F_i in amorphous InGaZnO4 generated with a cooling rate of 270 K/ps (fluoride site at q = -1, bond lengths F–Ga 1.98 Å and F–In 2.18 Å, EF at the CBM, referenced to ½F2) was studied in hybrid DFT (HSE06) (remark: a learned potential made the glass; not checked against measurements; one site in one model), where its ΔEf (charge -1) equals -3.30 eV. COH/Ru(10-15) was studied in r²SCAN+rVV10//rev-vdW-DF2 (remark: the same calculation in rev-vdW-DF2 missed its lab check), where its formation energy (gas-phase references: CH4, H2O, H2) equals 1.01 eV. Within RPBE//rev-vdW-DF2, CHCHCC/Mo(110) (remark: the same calculation in rev-vdW-DF2 missed its lab check) is found to have a formation energy w.r.t. CH4(g) + H2(g) of 4.43 eV. SiH2F/Ir(111) was studied in optB88-vdW//rev-vdW-DF2 (remark: the same calculation in rev-vdW-DF2 missed its lab check), where its formation energy (gas-phase references: HF, SiH4, H2) equals -2.41 eV. Within rev-vdW-DF2, H adatom on the Rh(111) surface with an initial H areal density of 7.6 nm⁻² (A = 1.57 nm²) (remark: this method missed its lab check on clean surfaces) is found to have a formation energy relative to H2(g) of -0.49 eV. CH3NH adsorbed on CoSi2(110) exposing both Co and Si atoms was studied in rev-vdW-DF2 (remark: this method missed its lab check), where its formation energy (gas-phase references: CH4, NH3, H2) equals -0.27 eV. V_O in a-In-Zn-O (In:Zn = 1:1) (O environment 1In + 3Zn, 4-site mean, EF at the conduction band edge, with respect to ½O2) was studied in hybrid DFT (HSE06) (remark: a learned potential made the glass; not checked against measurements), where its ΔEf (charge +2) equals 2.86 eV. a single H2O inserted into amorphous In-Ga-Zn oxide (1:1:4 cation ratio) as an intact molecule or an OH pair (mean over sites beside voids, Fermi level at the conduction band minimum, against water vapour) was studied in HSE06 (relaxed in HSE06) (remark: a learned potential made the glass; not checked against measurements, and a related check on crystals missed; without dispersion), where its formation energy (charge 0, as two hydroxyls) equals -0.99 eV and its formation energy (charge 0, as a whole molecule) equals -0.31 eV.